Computed values

Neutral interstitial H (H_i) in BaCo2Ga9 in P6/mmm (24-atom cell) was studied in hybrid DFT (HSE06), where its density of electronic states g(E) within roughly 0.4 eV on either side of the Fermi level equals 0.124 states/eV per atom.
Cu substituting for Co (Cu_Co) in Heusler Co2FeSi (1 in 16) was studied in HSEsol, where its density of electronic states g(E) within roughly 0.4 eV on either side of the Fermi level equals 0.162 states/eV per atom, its electron spin polarization in an energy window around EF equals 38.44 %, its total spin moment ms of the cell equals 46.08 μ_B and its largest on-site spin moment equals 3.292 μ_B.
the (010) baddeleyite titanium(IV) oxide surface (4.9 Å film) was studied in DFT-PBEsol, where its mean nearest-neighbor separation equals 1.807 Å, its film thickness (nucleus to nucleus) equals 4.381 Å and its minimum nearest-neighbour distance equals 1.779 Å.
Zr substituting for Ti (Zr_Ti) in O3TiV in R-3 (1 in 8) was studied in DFT (r2SCAN), where its a-axis length equals 5.092 Å, its length of lattice vector c equals 13.99 Å, its mean distance between the dopant and its 6 nearest neighbours equals 2.098 Å and its ΔV/V (per-atom volumes) equals 1.746 %.
Al substituting for Zn in La6Ru2Zn in C2/m (1 in 4) was studied in SOGGA (remark: doubtful: it includes the strain energy of another functional's geometry), where its ΔE_sub equals -0.07 eV.
TaNiSi in P-62m was studied in r²SCAN+rVV10, where its density of electronic states g(E) within roughly 0.4 eV on either side of the Fermi level equals 0.632 states/eV per atom.
Within PBEsol+DMFT, the (100) IrNiSb2Sr surface in P4/nmm (6.8 Å film) is found to have a largest local d moment surviving at long times in the paramagnet of 0.135 μ_B, a highest instantaneous on-site magnetic moment of the d electrons of 0.980 μ_B and a mass enhancement factor of 1.236.
As2AuLaZn in P3m1 was studied in DFT-PBEsol, where its density of electronic states g(E) within roughly 0.4 eV on either side of the Fermi level equals 0.115 states/eV per atom.
the (100) Al4CuRu surface in P4/nbm (11.9 Å film) was studied in DFT-PBEsol, where its computed band-gap energy equals 0.00 eV.
Cd substituting for Cr (Cd_Cr) (4-fold site) in C6Cr23 in Fm-3m (1 in 23) was studied in OFR2, where its density of electronic states g(E) within roughly 0.4 eV on either side of the Fermi level equals 0.868 states/eV per atom.
Within DFT (r2SCAN), LuPtSi in Fdd2 is found to have a volume of 19.2 Å3/atom.
Within vdW-DF-C09, a neutral As-site vacancy (V_As) (site 1 of 6) in Al4As6GaIn in Cm (36-atom cell) is found to have a total spin moment ms of the cell of 1 μ_B and a largest on-site spin moment of 0.279 μ_B.
O6OsRhSr2 in R-3 was studied in DFT-PBEsol, where its density of electronic states g(E) within roughly 0.4 eV on either side of the Fermi level equals 0.388 states/eV per atom, its electron spin polarization in an energy window around EF equals 21.18 % and its largest on-site spin moment equals 1.559 μ_B.
B substituting for C (B_C) in BaCF in C2/m (1 in 8) was studied in DFT (r2SCAN), where its ΔE_sub equals 2.39 eV.
A (110) slab of CrTa3 (about 9 Å thick, with Mo for the outermost Cr) was studied in DFT-PBEsol, where its work function Φ equals 4.77 eV.
Within HISS, the (010) FeNb8 surface in Fmmm (19.4 Å film) is found to have a computed band-gap energy of 0.00 eV.